First-principles data

Q: What does optB88-vdW give for the point defect Se(i)⁰ in triclinic TiSn2PtSe8 in P1 (24-atom simulation cell)?
A: The electronic density of states near the Fermi level (within about 0.4 eV) is 0.298 states/eV per atom.

Task: estimate the HSE result for orthorhombic TaRu3Co2Al4 in Amm2.
Answer: calculated band gap 0.00 eV

Q: What does N12-SX give for cubic TiAl3?
A: The electronic density of states near the Fermi level (within about 0.4 eV) is 0.416 states/eV per atom.

Q: What does HISS give for the point defect Ag(Pt) in trigonal Pt2ZnGa2 in P-3m1 (16.7% Ag-doped)?
A: The electronic density of states near the Fermi level (within about 0.4 eV) is 0.201 states/eV per atom.

Task: estimate the r²SCAN result for the (100) tetragonal ordered Hf0.5Zr0.5TiAs surface in I4mm (3.7 Å thick layer).
Answer: electronic density of states near the Fermi level (within about 0.2 eV) 1.292 states/eV per atom

Q: What does DFT-LDA give for CaRu2O6 in P-31m (remark: doubtful: it includes the strain energy of another functional's geometry)?
A: The formation energy per atom is -1.81 eV per atom.

Task: estimate the GGA-PBEsol result for the point defect Ge(As) (site 2 of 3) in triclinic In6As5Sb in P-1 (1 in every 10 substituted).
Answer: energy of substitution 0.63 eV

Task: estimate the r²SCAN result for trigonal ordered Sr0.5Ca0.5AuGa in P-3m1.
Answer: unit cell dimension a 4.574 Å, cell length c 7.670 Å, crystal density 7.900 g/cm3, mean nearest-neighbour distance 2.850 Å and min. internuclear distance 2.641 Å

Q: What does r²SCAN give for the point defect Cu(Ta) (site 2 of 2) in monoclinic TaSe3 in P2_1/m (1 in every 8 substituted)?
A: The electronic density of states near the Fermi level (within about 0.4 eV) is 0.190 states/eV per atom.

Task: estimate the PET-MAD-S 1.6 (machine-learned potential) result for the (11-20) trigonal Ti3VC2P2 surface in P3m1 (4.7 Å thick layer).
Answer: surface energy per unit area 2.66 J m-2

Q: What does HSE06+D3(BJ) give for the point defect V(Se)⁰ (site 2 of 3) in trigonal ordered InSe0.75S0.25 in P-3m1 (48-atom supercell, referenced to the pure elements) (remark: doubtful: it includes the strain energy of another functional's geometry)?
A: The defect formation energy is 2.81 eV.

Task: estimate the HSE result for the (101) surface of Ba5Zn4Ga in P4/mmm (11.7 Å film).
Answer: WF 2.74 eV

Q: What does SOGGA give for the point defect Ag(Cd) in tetragonal ordered CsMg0.5Cd0.5P in P-4m2 (1 in every 8 substituted)?
A: The energy of substitution is 0.93 eV.

Task: estimate the r²SCAN result for the point defect Mn(Ni) (next to 3 Cr and 9 Ni) in hexagonal CrNi5 in P-62m (1 in every 30 substituted).
Answer: unit cell dimension a 4.321 Å, cell length c 4.082 Å, mean dopant–neighbour distance over the 12 closest atoms 2.511 Å and change in average atomic volume 0.927 %

Q: What does HISS give for the (111) cubic Y6Al2O surface in Fm-3m (21.8 Å thick layer)?
A: The electronic density of states near the Fermi level (within about 0.2 eV) is 0.799 states/eV per atom.

Task: estimate the rev-vdW-DF2 result for trigonal Ti2NbRu6Al3 in P-3m1.
Answer: calculated band gap 0.00 eV

Q: What does HSE06+D3(BJ) give for a two-dimensional structure of rhombohedral Zr3TaTe8 in R-3m (N = 2 layers) (remark: doubtful)?
A: The electronic density of states near the Fermi level (within about 0.2 eV) is 0.327 states/eV per atom.

Task: estimate the HSE result for monoclinic Cd3Al2GaAs3Se3 in Cm.
Answer: electron band mass 0.10 m_e

Task: estimate the GGA-PBEsol result for the (110) surface of V3S4 in C2/m (6.1 Å film) (remark: not the ground state).
Answer: mean nearest-neighbour distance 2.238 Å, height difference between the highest and lowest nuclei in the film 5.539 Å and min. internuclear distance 2.198 Å

Task: estimate the GGA-PBEsol result for orthorhombic Ca3CdO2S2 in Pmm2.
Answer: cell volume per atom 18.2 Å³/atom

Task: estimate the GGA-PBEsol result for the point defect Se(S)⁰ (site 2 of 3) in triclinic Ge7S3SeTe3 in P1 (70-atom supercell, referenced to the pure elements).
Answer: defect formation energy 0.00 eV

Q: What does MACE-MPA-0+D3(BJ) (machine-learned potential) give for a two-dimensional structure of stibnite Sb2S3 (N = 2 layers)?
A: The cleavage energy Ecl is 0.55 J m-2.

Q: What does r²SCAN give for the point defect Rh(i)⁰ in trigonal Y6RhTe2 in P31m (27-atom supercell, referenced to the pure elements)?
A: The defect formation energy is 0.04 eV.

Task: estimate the DFT-LDA result for In2BiSb in P4mm.
Answer: electronic density of states near the Fermi level (within about 0.4 eV) 0.345 states/eV per atom